Simulation summary

BLYP run on Ti4RuFe3 (space group I4/mmm), -0.75% biaxial strain in the (001) plane finished: electronic density of states near the Fermi level (within about 0.4 eV) = 0.510 states/eV per atom
r2SCAN+D3(BJ) run on Sn3SSe3Te2 (space group P3m1), ordering with P3m1 symmetry, 12% of pairs unlike finished: electronic density of states near the Fermi level (within about 0.4 eV) = 0.219 states/eV per atom, ΔE relative to the P3m1 ordered structure (25% unlike pairs) = -0.254 meV per atom
r²SCAN run on WRuIr2O8 (space group Cmm2), +3% uniaxial strain along [100], other dimensions held finished: electronic density of states near the Fermi level (within about 0.4 eV) = 0.471 states/eV per atom
r²SCAN run on Hf4AlC3 (space group P63/mmc), -1% biaxial strain in the (11-20) plane finished: electronic density of states near the Fermi level (within about 0.4 eV) = 0.205 states/eV per atom, strain energy per atom = 3.814 meV per atom, mean in-plane stress (negative in compression) = -4.258 GPa
HSEsol+SOC run on Y3Sc2SiTe5 (space group C2/m), +0.8% (010) biaxial strain finished: electronic density of states near the Fermi level (within about 0.4 eV) = 0.261 states/eV per atom
LDA run on titanium tungsten nickel silicide (TiWNi2Si2) (space group P21/m), 7.5 GPa finished: electronic density of states near the Fermi level (within about 0.4 eV) = 0.613 states/eV per atom
GGA-PBEsol run on BaPb3 (space group R-3m), +1.5% uniaxial strain along [0001] finished: electronic density of states near the Fermi level (within about 0.4 eV) = 0.504 states/eV per atom, uniaxial stress (tension positive) = 0.881 GPa
r²SCAN run on Cu7S5SeTe (space group R3m), at 3 GPa finished: electronic density of states near the Fermi level (within about 0.4 eV) = 0.718 states/eV per atom
r²SCAN run on In2PAs (space group P-3m1), P-3m1 order with 25% unlike pairs finished: electronic density of states near the Fermi level (within about 0.4 eV) = 0.330 states/eV per atom, ΔE relative to the P-3m1 ordered structure (12% unlike pairs) = -0.328 meV per atom
r²SCAN run on hafnium zirconium boride (HfZrB) (space group P2/m), +1.6% (001) biaxial strain finished: electronic density of states near the Fermi level (within about 0.4 eV) = 0.561 states/eV per atom, strain energy per atom = 8.241 meV per atom, mean in-plane stress (negative in compression) = 4.890 GPa
HSE run on lithium magnesium nickel hydride (Li2MgNi3H9) (space group P-3m1), +3% (0001) biaxial strain finished: electronic density of states near the Fermi level (within about 0.4 eV) = 0.111 states/eV per atom
GGA-PBEsol run on In2Sb2B3N7 (space group Imm2), keeping the In2Al2B3N7 lattice finished: electronic density of states near the Fermi level (within about 0.4 eV) = 0.100 states/eV per atom
optB86b-vdW run on BaLuP2O8 (space group P-3m1), +2% (0001) biaxial strain finished: electronic density of states near the Fermi level (within about 0.4 eV) = 0.807 states/eV per atom
HSE03 run on tantalum platinum selenide (TaPt3Se8) (space group C2/m) finished: electronic density of states near the Fermi level (within about 0.4 eV) = 0.222 states/eV per atom
vdW-DF-cx run on tantalum tungsten nitride (Ta2WN3) (space group P3) finished: electronic density of states near the Fermi level (within about 0.4 eV) = 0.430 states/eV per atom
r²SCAN run on NiCu3Al8 intermetallic (space group C222), 12 GPa finished: electronic density of states near the Fermi level (within about 0.4 eV) = 0.329 states/eV per atom
GGA-PBEsol run on platinum molybdenum oxide (PtMoO4) (space group P21212) finished: electronic density of states near the Fermi level (within about 0.4 eV) = 0.545 states/eV per atom, total-energy difference E − E(ordered P2/c) = 53.19 meV per atom
BEEF-vdW run on Ti2CrIr2CuGa2 (space group P-4m2), ordering with P-4m2 symmetry, 67% of pairs unlike finished: electronic density of states near the Fermi level (within about 0.4 eV) = 0.513 states/eV per atom
HSE run on Ta6CrMo5 intermetallic (space group Immm), +3% (010) biaxial strain finished: electronic density of states near the Fermi level (within about 0.4 eV) = 0.679 states/eV per atom, strain energy per atom = 35.15 meV per atom, mean in-plane stress (negative in compression) = 11.30 GPa
BEEF-vdW run on Ti3MoCo2 intermetallic (space group P-3m1), keeping the Ti3MoRh2 lattice finished: electronic density of states near the Fermi level (within about 0.4 eV) = 0.738 states/eV per atom, spin polarization around the Fermi energy = 13.60 %, largest local magnetic moment (spin contribution) = 0.748 μB
HSE run on manganese boride (MnB4) (space group Immm), spin spiral, turn angle 120° finished: electronic density of states near the Fermi level (within about 0.4 eV) = 0.044 states/eV per atom, largest local magnetic moment (spin contribution) = 0.856 μB
GGA-PBEsol run on La5ZnPb3 intermetallic (space group P63/mcm), +0.8% (0001) biaxial strain finished: electronic density of states near the Fermi level (within about 0.4 eV) = 1.135 states/eV per atom, strain energy per atom = 1.388 meV per atom, mean in-plane stress (negative in compression) = 0.971 GPa
r²SCAN run on La8In6AlTl intermetallic (space group Fmm2) finished: electronic density of states near the Fermi level (within about 0.4 eV) = 0.994 states/eV per atom
GGA-PBEsol run on NaPdAu3C6N6 (space group P312), 16 GPa (remark: doubtful: the average over energy may be far from the value at the Fermi level itself, and can even change the other way) finished: electronic density of states near the Fermi level (within about 0.4 eV) = 0.328 states/eV per atom
HSE run on strontium cadmium yttrium telluride (SrCd2YTe4) (space group Cmmm) finished: electronic density of states near the Fermi level (within about 0.4 eV) = 0.231 states/eV per atom
GGA-PBEsol run on Ge5Si10C (space group P3m1), (0001) in-plane biaxial strain of +2%, no out-of-plane cell relaxation finished: electronic density of states near the Fermi level (within about 0.4 eV) = 0.087 states/eV per atom, strain energy per atom = 10.26 meV per atom, mean in-plane stress (negative in compression) = 4.091 GPa
rMS-RPBEl run on TaNb2Ni2Al7 intermetallic (space group Cm), 8 GPa finished: electronic density of states near the Fermi level (within about 0.4 eV) = 0.566 states/eV per atom
GGA-PBEsol run on barium strontium ruthenium oxide (BaSrRu2O6) (space group P63/mmc), 6 GPa finished: electronic density of states near the Fermi level (within about 0.4 eV) = 0.573 states/eV per atom
LDA (VWN) run on manganese hafnium zirconium sulfide (Mn2HfZr2S8) (space group C2/m) finished: electronic density of states near the Fermi level (within about 0.4 eV) = 0.285 states/eV per atom, spin polarization around the Fermi energy = -0.26 %, largest local magnetic moment (spin contribution) = 3.902 μB
r²SCAN run on Sn4Zn2S3Se3 (space group C2/m), keeping the Pb4Zn2S3Se3 lattice finished: electronic density of states near the Fermi level (within about 0.4 eV) = 0.082 states/eV per atom
GGA-PBEsol run on scandium aluminum oxide (Sc9Al3O2) (space group P-3m1), under uniaxial strain of -2.4% in the [11-20] direction (remark: doubtful: the average over energy may be far from the value at the Fermi level itself, and can even change the other way) finished: electronic density of states near the Fermi level (within about 0.4 eV) = 0.834 states/eV per atom
HSE12s run on EuHg intermetallic (space group Pm-3m) finished: electronic density of states near the Fermi level (within about 0.4 eV) = 0.626 states/eV per atom, spin polarization around the Fermi energy = -2.83 %, largest local magnetic moment (spin contribution) = 7.073 μB